With r²SCAN+rVV10, we obtain for MgBeSi2P4 in I-4 a modulus of rigidity (G) of 51 GPa and a Young's modulus of elasticity of 129 GPa.